DFT results

EAM (force field) gives Ta6Cu3Pd in Amm2 a compression modulus of 136 GPa. r2SCAN predicts that LaFeSi2 in P21/m has a cell parameter a of 4.398 Å, a unit-cell parameter b of 4.090 Å, a c of 8.188 Å, a ρ_calc of 5.840 g/cm³, an avg. NN distance r_NN of 2.488 Å and a Si–neighbour distance averaged over the 3 closest atoms of 2.409 Å. LDA predicts that Li2SnF6(001) in P42/mnm (4.6 Å slab) has a surface energy per unit area of 0.5 J/m2. HSE06 predicts that Ta3Mo5(100) in I4mm (4.5 Å slab) has a computed energy gap of 0.0 eV. HSE06 gives a Ga-for-In substitution (site 1 of 2) in KInCl3 in R3 (1 out of 8) a computed widest band gap in the vicinity of the Fermi level of 2.869 eV and a computed HOMO-LUMO gap of 2.869 eV. PBEsol predicts that Ge substituting for C (site 3 of 3) in 6H-SiC in P63mc (1 in 24) has an energy of substitution of 4.7 eV. r2SCAN gives a neutral vacancy on the N sublattice in antiperovskite Ca3GeN (35-site supercell) a density of states within about 0.4 eV of the Fermi energy of 0.593 states/eV per atom. vdW-DF-C09 predicts that a Fe-for-Co substitution in NbIr2Co in P4/mmm (1 out of 8) has a density of states within about 0.4 eV of the Fermi energy of 0.696 states/eV per atom.